Relaxed structures from a DFT study of Ru(chd) adsorbed on Al/Ru-terminated RuAl(110)

They can include metastable forms and reference structures, such as a clean host or a free molecule. Learned potentials proposed many of the starting structures, and made any amorphous part.

A slab (Al32C6H8Ru33), relaxed in rev-vdW-DF2 with the first 32 atoms held:
79
Lattice="10.3674 0 0 -3.4558 9.7744 0 0 0 25" pbc="T T F"
Ru 0.864 1.222 6
Al 3.456 1.222 6
Ru 6.048 1.222 6
Al 8.639 1.222 6
Al 0 3.665 6
Ru 2.592 3.665 6
Al 5.184 3.665 6
Ru 7.776 3.665 6
Ru -0.864 6.109 6
Al 1.728 6.109 6
Ru 4.32 6.109 6
Al 6.912 6.109 6
Al -1.728 8.553 6
Ru 0.864 8.553 6
Al 3.456 8.553 6
Ru 6.048 8.553 6
Al 0 0 8.116
Ru 2.592 0 8.116
Al 5.184 0 8.116
Ru 7.776 0 8.116
Ru -0.864 2.444 8.116
Al 1.728 2.444 8.116
Ru 4.32 2.444 8.116
Al 6.912 2.444 8.116
Al -1.728 4.887 8.116
Ru 0.864 4.887 8.116
Al 3.456 4.887 8.116
Ru 6.048 4.887 8.116
Ru -2.592 7.331 8.116
Al 0 7.331 8.116
Ru 2.592 7.331 8.116
Al 5.184 7.331 8.116
Al 5.22 3.708 10.144
Al -1.763 8.506 10.14
Al 3.46 1.222 10.203
Ru 6.03 1.233 10.241
Al 8.64 1.22 10.215
Al 0.013 3.665 10.201
Ru 7.792 3.666 10.203
Ru -0.861 6.102 10.207
Al 1.727 6.105 10.219
Ru 4.315 6.122 10.208
Al 6.91 6.108 10.229
Al 3.45 8.56 10.201
Ru 6.034 8.553 10.207
Ru 0.883 1.216 10.261
Ru 2.617 3.646 10.256
Ru 0.857 8.566 10.262
Al 6.964 2.427 12.324
Ru -0.873 2.488 12.3
Ru 4.385 2.548 12.287
Ru 0.822 4.874 12.309
Al 3.406 4.947 12.341
Ru 6.014 4.852 12.31
Al 8.591 4.925 12.349
Ru -2.578 7.372 12.31
Ru 2.62 7.359 12.307
Ru -0.946 9.655 12.272
Ru 4.312 9.74 12.308
Al 5.206 0.01 12.407
Al 10.298 0.024 12.352
Al 1.701 2.466 12.417
Al 0.036 7.276 12.354
Al 5.218 7.302 12.354
Ru 3.332 1.187 14.043
H 1.623 3.707 15.334
H 5.612 2.623 15.359
H 3.852 4.367 15.393
H 0.948 1.307 15.637
C 4.58 2.361 15.601
C 1.988 1.631 15.737
C 4.319 1.033 16.016
C 3.685 3.494 16.045
H 5.11 0.289 16.123
C 2.944 0.651 16.128
C 2.193 3.097 16.058
H -0.786 9.387 16.32
H 1.747 3.305 17.049
H 4.003 3.806 17.059

A slab (Al32C6H8Ru33), relaxed in rev-vdW-DF2 with the first 32 atoms held:
79
Lattice="10.3674 0 0 -3.4558 9.7744 0 0 0 25" pbc="T T F"
Ru 0.864 1.222 6
Al 3.456 1.222 6
Ru 6.048 1.222 6
Al 8.639 1.222 6
Al 0 3.665 6
Ru 2.592 3.665 6
Al 5.184 3.665 6
Ru 7.776 3.665 6
Ru -0.864 6.109 6
Al 1.728 6.109 6
Ru 4.32 6.109 6
Al 6.912 6.109 6
Al -1.728 8.553 6
Ru 0.864 8.553 6
Al 3.456 8.553 6
Ru 6.048 8.553 6
Al 0 0 8.116
Ru 2.592 0 8.116
Al 5.184 0 8.116
Ru 7.776 0 8.116
Ru -0.864 2.444 8.116
Al 1.728 2.444 8.116
Ru 4.32 2.444 8.116
Al 6.912 2.444 8.116
Al -1.728 4.887 8.116
Ru 0.864 4.887 8.116
Al 3.456 4.887 8.116
Ru 6.048 4.887 8.116
Ru -2.592 7.331 8.116
Al 0 7.331 8.116
Ru 2.592 7.331 8.116
Al 5.184 7.331 8.116
Al 5.157 3.618 10.146
Al -1.696 8.6 10.14
Ru 0.859 1.234 10.207
Al 3.456 1.224 10.229
Ru 6.053 1.206 10.203
Al 8.642 1.222 10.215
Al -0.008 3.668 10.201
Ru 2.578 3.666 10.208
Ru 7.761 3.678 10.24
Al 1.733 6.111 10.219
Al 6.913 6.104 10.203
Al 3.46 8.54 10.202
Ru 0.872 8.552 10.207
Ru -0.878 6.111 10.258
Ru 4.347 6.092 10.256
Ru 6.059 8.537 10.262
Al 6.943 2.403 12.324
Ru -0.836 2.466 12.307
Ru 4.341 2.486 12.31
Ru 5.974 4.795 12.29
Ru 0.847 4.851 12.307
Al 3.385 4.913 12.341
Ru 2.587 7.373 12.31
Ru -2.511 7.452 12.273
Ru -0.899 9.747 12.31
Ru 4.274 9.771 12.3
Al 5.131 0.032 12.35
Al 10.32 0.061 12.353
Al 1.766 2.42 12.354
Al 8.638 4.868 12.402
Al 0.06 7.314 12.352
Al 5.149 7.35 12.42
Ru 6.903 6.245 14.049
H 6.469 3.598 15.368
H 4.182 4.553 15.403
H 3.929 6.864 15.355
C 6.313 4.652 15.607
H 5.886 8.409 15.638
C 5.989 7.324 15.74
C 7.44 5.406 16.019
C 4.923 5.041 16.056
H 8.432 4.963 16.123
C 4.716 6.571 16.072
C 7.262 6.821 16.129
H -2.251 7.475 16.312
H 4.759 4.625 17.069
H 4.363 6.902 17.066

A slab (Al32C6H8Ru33), relaxed in rev-vdW-DF2 with the first 32 atoms held:
79
Lattice="10.3674 0 0 -3.4558 9.7744 0 0 0 25" pbc="T T F"
Ru 0.864 1.222 6
Al 3.456 1.222 6
Ru 6.048 1.222 6
Al 8.639 1.222 6
Al 0 3.665 6
Ru 2.592 3.665 6
Al 5.184 3.665 6
Ru 7.776 3.665 6
Ru -0.864 6.109 6
Al 1.728 6.109 6
Ru 4.32 6.109 6
Al 6.912 6.109 6
Al -1.728 8.553 6
Ru 0.864 8.553 6
Al 3.456 8.553 6
Ru 6.048 8.553 6
Al 0 0 8.116
Ru 2.592 0 8.116
Al 5.184 0 8.116
Ru 7.776 0 8.116
Ru -0.864 2.444 8.116
Al 1.728 2.444 8.116
Ru 4.32 2.444 8.116
Al 6.912 2.444 8.116
Al -1.728 4.887 8.116
Ru 0.864 4.887 8.116
Al 3.456 4.887 8.116
Ru 6.048 4.887 8.116
Ru -2.592 7.331 8.116
Al 0 7.331 8.116
Ru 2.592 7.331 8.116
Al 5.184 7.331 8.116
Al 3.461 1.211 10.209
Ru 6.05 1.213 10.217
Ru 0.869 1.254 10.178
Al 0.005 3.685 10.217
Ru 2.601 3.664 10.204
Al 5.191 3.663 10.21
Ru 7.791 3.657 10.208
Ru -0.871 6.117 10.219
Al 1.715 6.093 10.19
Ru 4.297 6.105 10.2
Al 6.89 6.091 10.185
Ru 0.873 8.54 10.22
Al -1.726 8.573 10.224
Al 3.472 8.568 10.243
Al 8.628 1.201 10.252
Ru 6.04 8.549 10.259
Ru 2.654 0.034 12.332
Al 0.108 0.174 12.253
Ru 4.303 2.432 12.297
Al 6.891 2.425 12.305
Ru -0.894 2.529 12.31
Al 1.716 2.483 12.322
Al -1.728 4.926 12.348
Ru 0.877 4.924 12.317
Al 3.469 4.862 12.336
Ru 6.066 4.866 12.297
Ru 2.487 7.289 12.279
Ru 7.664 7.332 12.325
Al 1.792 9.77 12.332
Al 5.038 7.226 12.358
Al -0.095 7.355 12.353
Ru 4.423 9.74 12.475
Ru 6.478 8.472 14.102
H 7.351 0.369 14.304
H 9.267 2.1 14.449
C 8.386 0.138 14.755
C 9.079 1.379 15.294
H 0.884 1.52 15.454
H 4.037 8.05 15.595
C 4.904 8.711 15.565
C 0.048 1.03 15.978
H 8.399 1.924 15.976
C -3.168 9.311 16.007
C 6.123 8.406 16.24
H -2.168 8.993 16.316
H 6.256 7.446 16.744
H 0.06 1.419 17.014

A slab (Al32C6H8Ru33), relaxed in rev-vdW-DF2 with the first 32 atoms held:
79
Lattice="10.3674 0 0 -3.4558 9.7744 0 0 0 25" pbc="T T F"
Ru 0.864 1.222 6
Al 3.456 1.222 6
Ru 6.048 1.222 6
Al 8.639 1.222 6
Al 0 3.665 6
Ru 2.592 3.665 6
Al 5.184 3.665 6
Ru 7.776 3.665 6
Ru -0.864 6.109 6
Al 1.728 6.109 6
Ru 4.32 6.109 6
Al 6.912 6.109 6
Al -1.728 8.553 6
Ru 0.864 8.553 6
Al 3.456 8.553 6
Ru 6.048 8.553 6
Al 0 0 8.116
Ru 2.592 0 8.116
Al 5.184 0 8.116
Ru 7.776 0 8.116
Ru -0.864 2.444 8.116
Al 1.728 2.444 8.116
Ru 4.32 2.444 8.116
Al 6.912 2.444 8.116
Al -1.728 4.887 8.116
Ru 0.864 4.887 8.116
Al 3.456 4.887 8.116
Ru 6.048 4.887 8.116
Ru -2.592 7.331 8.116
Al 0 7.331 8.116
Ru 2.592 7.331 8.116
Al 5.184 7.331 8.116
Al 5.217 3.711 10.141
Al -1.764 8.512 10.146
Ru 0.88 1.212 10.24
Al 3.451 1.222 10.204
Al 8.639 1.224 10.215
Al 0.005 3.659 10.201
Ru 7.788 3.665 10.207
Ru -0.859 6.096 10.207
Al 1.728 6.114 10.219
Ru 4.316 6.116 10.207
Al 6.913 6.11 10.229
Al 3.442 8.552 10.202
Ru 6.031 8.552 10.203
Ru 6.029 1.227 10.261
Ru 2.598 3.653 10.258
Ru 0.838 8.572 10.255
Al 10.319 0.016 12.324
Ru -0.852 2.478 12.307
Ru 4.406 2.559 12.276
Ru 6.034 4.845 12.31
Ru 0.836 4.859 12.307
Al 0.048 7.272 12.34
Ru 2.634 7.339 12.31
Ru -2.559 7.365 12.31
Ru -0.927 9.674 12.29
Ru 4.333 9.729 12.3
Al 1.712 2.434 12.401
Al 6.985 2.419 12.353
Al 3.42 4.936 12.352
Al 8.605 4.915 12.354
Al 5.232 7.292 12.35
Al 1.759 9.747 12.417
Ru 3.593 1.25 14.051
H 1.703 8.404 15.322
H -0.562 7.881 15.38
H -2.214 9.729 15.365
C 2.29 0.151 15.604
H 5.979 0.982 15.626
C 4.921 0.722 15.73
C 2.633 1.459 16.027
C -0.341 8.737 16.039
C 1.173 9.044 16.049
C 4.028 1.755 16.134
H 1.889 2.249 16.142
H 4.367 2.775 16.327
H 1.608 8.808 17.038
H -0.674 8.438 17.052

A slab (Al32C6H8Ru33), relaxed in rev-vdW-DF2 with the first 32 atoms held:
79
Lattice="10.3674 0 0 -3.4558 9.7744 0 0 0 25" pbc="T T F"
Ru 0.864 1.222 6
Al 3.456 1.222 6
Ru 6.048 1.222 6
Al 8.639 1.222 6
Al 0 3.665 6
Ru 2.592 3.665 6
Al 5.184 3.665 6
Ru 7.776 3.665 6
Ru -0.864 6.109 6
Al 1.728 6.109 6
Ru 4.32 6.109 6
Al 6.912 6.109 6
Al -1.728 8.553 6
Ru 0.864 8.553 6
Al 3.456 8.553 6
Ru 6.048 8.553 6
Al 0 0 8.116
Ru 2.592 0 8.116
Al 5.184 0 8.116
Ru 7.776 0 8.116
Ru -0.864 2.444 8.116
Al 1.728 2.444 8.116
Ru 4.32 2.444 8.116
Al 6.912 2.444 8.116
Al -1.728 4.887 8.116
Ru 0.864 4.887 8.116
Al 3.456 4.887 8.116
Ru 6.048 4.887 8.116
Ru -2.592 7.331 8.116
Al 0 7.331 8.116
Ru 2.592 7.331 8.116
Al 5.184 7.331 8.116
Al 8.681 1.273 10.136
Al 1.692 6.063 10.14
Ru 0.88 1.22 10.207
Al 3.464 1.213 10.203
Al 0.002 3.666 10.23
Ru 2.597 3.652 10.208
Al 5.184 3.668 10.218
Ru 7.771 3.675 10.205
Ru -0.88 6.108 10.202
Al 6.9 6.112 10.198
Ru 0.882 8.539 10.247
Al 3.45 8.548 10.198
Al -1.729 8.553 10.215
Ru 6.06 1.205 10.272
Ru 4.298 6.129 10.258
Ru 6.027 8.557 10.261
Ru 2.584 0.035 12.308
Ru 7.844 0.131 12.257
Ru 4.289 2.424 12.307
Ru 9.486 2.407 12.312
Al 3.502 4.83 12.344
Al -1.682 4.854 12.346
Ru 0.893 4.927 12.311
Ru 6.086 4.914 12.307
Ru 2.521 7.224 12.282
Al -0.064 7.348 12.326
Ru 7.77 7.29 12.302
Al 1.692 2.475 12.356
Al 6.874 2.513 12.356
Al 5.193 7.326 12.427
Al -3.4 9.755 12.352
Al 1.68 9.771 12.422
Ru 3.511 8.637 14.026
H 1.455 6.864 15.335
H 3.509 5.474 15.467
H 5.584 6.508 15.521
C 2.414 7.315 15.6
H 5.803 8.996 15.725
C 4.833 8.497 15.802
C 2.422 8.681 15.962
H 1.508 9.275 16.006
C 3.48 6.37 16.107
C 3.703 9.306 16.101
C 4.873 7.032 16.182
H 7.236 0.61 16.255
H 3.173 6.018 17.11
H 5.284 6.945 17.205

A slab (Al32C6H8Ru33), relaxed in rev-vdW-DF2 with the first 32 atoms held:
79
Lattice="10.3674 0 0 -3.4558 9.7744 0 0 0 25" pbc="T T F"
Ru 0.864 1.222 6
Al 3.456 1.222 6
Ru 6.048 1.222 6
Al 8.639 1.222 6
Al 0 3.665 6
Ru 2.592 3.665 6
Al 5.184 3.665 6
Ru 7.776 3.665 6
Ru -0.864 6.109 6
Al 1.728 6.109 6
Ru 4.32 6.109 6
Al 6.912 6.109 6
Al -1.728 8.553 6
Ru 0.864 8.553 6
Al 3.456 8.553 6
Ru 6.048 8.553 6
Al 0 0 8.116
Ru 2.592 0 8.116
Al 5.184 0 8.116
Ru 7.776 0 8.116
Ru -0.864 2.444 8.116
Al 1.728 2.444 8.116
Ru 4.32 2.444 8.116
Al 6.912 2.444 8.116
Al -1.728 4.887 8.116
Ru 0.864 4.887 8.116
Al 3.456 4.887 8.116
Ru 6.048 4.887 8.116
Ru -2.592 7.331 8.116
Al 0 7.331 8.116
Ru 2.592 7.331 8.116
Al 5.184 7.331 8.116
Al -1.767 8.502 10.132
Al 3.463 1.237 10.186
Ru 6.036 1.246 10.242
Al 8.642 1.217 10.231
Al 0.002 3.659 10.206
Ru 2.592 3.654 10.25
Al 5.198 3.706 10.154
Ru 7.787 3.664 10.207
Ru -0.847 6.093 10.204
Al 1.739 6.123 10.246
Ru 4.303 6.122 10.212
Al 6.915 6.109 10.224
Al 3.453 8.562 10.237
Ru 6.033 8.561 10.205
Ru 0.887 1.218 10.251
Ru 0.838 8.562 10.25
Al 6.989 2.388 12.336
Ru -0.838 2.475 12.31
Ru 4.381 2.538 12.321
Ru 6.037 4.823 12.295
Ru 0.845 4.851 12.306
Al 0.072 7.269 12.334
Al 5.281 7.262 12.291
Ru -2.53 7.368 12.298
Ru -0.942 9.689 12.269
Al 1.78 9.751 12.291
Al 10.321 0.018 12.359
Al 1.739 2.443 12.414
Al 3.421 4.933 12.351
Al 8.609 4.912 12.351
Ru 4.351 9.691 12.381
Ru 2.653 7.369 12.515
Ru 3.715 0.923 14.022
C 3.017 8.882 14.213
H 4.101 9.299 14.257
C 2.932 7.502 14.671
H 0.014 7.744 14.837
C 5.545 0.104 14.864
H 3.898 7.025 14.872
H 6.051 1.052 15.098
H 1.604 6.078 15.601
C 1.893 7.135 15.717
C 0.633 8.014 15.714
C 1.001 9.482 15.688
H 4.25 0.302 16.586
H 0.01 7.789 16.592
H 2.384 7.223 16.707
